Simulation summary

Within HSE03, Ti5Pd (Cmmm) is found to have a computed band gap of 0.00 eV.
CaMgPH (R-3m) (+1% isotropic strain within the (11-20) plane) was studied in hybrid DFT (HSE06) (remark: without LO-TO splitting), where its highest zone-center phonon equals 1159 cm-1.
Within hybrid DFT (HSE06), chalcopyrite ZnSiN2 (+3% isotropic strain within the (110) plane) is found to have a lowest optical phonon at the zone centre (negative if imaginary) of 171.8 cm⁻¹.
Within PET-MAD-S 1.6 (machine-learned potential), Hf2SnGeO8 (Cmmm) is found to have a lowest optical phonon at the zone centre (negative if imaginary) of 78.53 cm⁻¹, a mean lattice thermal conductivity at 300 K of 21.72 W/(m K) and a mean lattice thermal conductivity at 300 K with a single isotope of each element of 22.03 W/(m K).
Within RPA@r²SCAN, Ta3HfW2 (P4/mmm) is found to have a formation energy of 0.02 eV/atom.
Within DFT (PBEsol), MgZnCd2Te4 (Pm) is found to have a formation energy of -0.48 eV/atom.
Hf4PdHg (P4/mmm) was studied in SevenNet-l3i5 (machine-learned potential), where its formation energy equals -0.33 eV/atom.
Within MACE-MPA-0 (machine-learned potential), CaPbCdO2ICl (Cm) is found to have a volume of 24.3 Å³/atom.
Within MACE-MPA-0 (machine-learned potential), PdNi2AgSn2 (Cmmm) is found to have a formation energy of -0.14 eV/atom.
Within AM05, BaSrCa2O4 (P4/mmm) (remark: doubtful) is found to have a hole mass (harmonic mean over directions) of 0.802 m_e.
Within DFT (LDA), Ba2FeO3 (Immm) is found to have a magnetic moment of 0.44 μB/atom.
Within SevenNet-0 (machine-learned potential), Cu2GaAlO4 (I-4) is found to have a volume of 11.7 Å³/atom.